First-principles data

According to TM, GaAlPSb (Pmm2, orthorhombic) has a calculated band gap of 0.44 eV. According to HSEsol+SOC, Sc4PAsBi2 (P2/m, monoclinic) (at 1 GPa) has a volume of 22.0 Å³ per atom. At the rev-vdW-DF2 level, FeBe3 (P4/mmm) (+1.6% uniaxial strain along [110]) (remark: not the ground state) shows a density of states within about 0.4 eV of the Fermi level of 0.553 states/eV per atom, a largest spin moment on one atom of 1.058 μB, an energy relative to the unstrained cell of 1.730 meV/atom and a uniaxial stress, positive in tension of 3.626 GPa. According to r2SCAN, AuSn2In (I-4m2, tetragonal) has a volume of 24.0 Å³ per atom. At the HSE06 level, Gd2La2ON3 (Pm) shows a density of states within about 0.2 eV of the Fermi level of 0.162 states/eV per atom, a spin polarisation near the Fermi level of 8.19 % and a largest spin moment on one atom of 7.004 μB. According to r2SCAN+rVV10, Pb3Bi2Te6 (R-3m, rhombohedral) (remark: without LO-TO splitting) has a top optical phonon of 138 cm⁻¹. According to r2SCAN, Pb2Sn2SeTe3 (R3m, rhombohedral) (+1% biaxial strain in the (0001) plane) has a volume of 32.6 Å³ per atom. According to r2SCAN, orthorhombic CsPbBr3 (+1.6% uniaxial strain along [010], other dimensions held) (remark: without LO-TO splitting) has a top optical phonon of 147 cm⁻¹. According to PET-OMAD-S (machine-learned potential), BeZn2S3 (Imm2) has an energy of formation of -0.91 eV per atom. According to LDA, Sc2Se2Te (R-3m) has a mean electron mass of 0.57 electron masses. At the PET-OMat-S (machine-learned potential) level, Ag2B2SeTe3 (C2, monoclinic) shows a volume of 23.3 Å³ per atom. According to r2SCAN, Pd5Pb7 (I4mm, tetragonal) (remark: without LO-TO splitting) has a top optical phonon of 148 cm⁻¹. According to r2SCAN, Ta3Mn3Ir3Al2Tl (Imm2, orthorhombic) has a density of 14.58 g/cm³, a mean distance to the nearest neighbour of 2.609 Å, a lattice constant a of 4.351 Å, a lattice constant b of 13.05 Å, a lattice constant c of 6.187 Å and a mean distance from Al to its 8 nearest neighbours of 2.637 Å. According to PBEsol, GaAl3P3Sb (Pmm2, orthorhombic) has a calculated smallest direct gap of 0.785 eV. According to r2SCAN, CsZnTlF4 (I4mm) (+2% uniaxial strain along [001]) has a volume of 18.5 Å³ per atom. At the SevenNet-l3i5 (machine-learned potential) level, Na3In2GaO6 (C2/m, monoclinic) shows a bulk modulus of 95 GPa. At the PBEsol level, Y3Au2In (P4/mmm, tetragonal) (+2% biaxial strain in the (100) plane, other dimensions held) shows a lowest optical phonon at the zone centre (negative if imaginary) of 41.62 cm⁻¹. At the PET-OMat-S (machine-learned potential) level, RbHS (Cmc21) (at 3 GPa) shows a volume of 22.4 Å³ per atom. According to HISS, ScCo (Pm-3m, cubic) (remark: without LO-TO splitting) has a top optical phonon of 236 cm⁻¹. At the r2SCAN level, V3W5 (Im-3m, cubic) (-1.5% biaxial strain in the (110) plane) shows a density of 15.22 g/cm³, a mean distance to the nearest neighbour of 2.640 Å, a shortest distance from W to its first shell of neighbours of 2.640 Å, a longest distance from W to its first shell of neighbours of 2.697 Å and a strain normal to the (110) plane of 1.635 %. According to r2SCAN+SOC, MgZn2Ir (Fm-3m, cubic) has an energy of formation of -0.29 eV per atom. According to PBEsol, MgCuPtAl (F-43m, cubic) has an energy of formation of -0.59 eV per atom. At the HSE06 level, Ag2CdPbO4 (I-42m, tetragonal) shows a volume of 17.3 Å³ per atom. At the LDA (VWN) level, BaCu2As2 (P4/nmm, tetragonal) shows a density of states within about 0.2 eV of the Fermi level of 0.383 states/eV per atom. At the r2SCAN level, Mo3TiC2Ge2 (P3m1, trigonal) (on the lattice of Nb3TiC2Ge2) shows a calculated band gap of 0.00 eV. According to SG4, Tl2FBr (R-3m, rhombohedral) has a bulk modulus of 27 GPa. According to r2SCAN, MgLaRhGe2 (I-4m2, tetragonal) has a resistivity at 300 K of 27.3 μΩ cm. According to HSE06, AgIn2Au (I4mm, tetragonal) has a density of states within about 0.2 eV of the Fermi level of 0.279 states/eV per atom and a mean Fermi velocity of 11.27 10⁵ m/s. At the HSE06 level, α-TiCr2 (+1% uniaxial strain along [111]) shows a calculated band gap of 0.00 eV. According to vdW-DF, Sc4RuIr3 (I4/mmm, tetragonal) has a density of states within about 0.2 eV of the Fermi level of 0.310 states/eV per atom. According to PBEsol, Sc6NiPd2Zn3 (Cmmm, orthorhombic) has a density of states within about 0.4 eV of the Fermi level of 0.729 states/eV per atom, a shear modulus (Hill average) of 44.11 GPa, a Young's modulus (Hill average) of 115.4 GPa, a highest zone-centre vibration of the computed cell of 258.2 cm⁻¹, an energy of mixing from Sc2PdZn and Sc2NiZn in the P4/mmm structure of 6.256 meV/atom and a Poisson's ratio (Hill average) of 0.308. According to MN12-SX, Ba2LaNbO6 (I4/m, tetragonal) has a calculated band gap of 4.79 eV.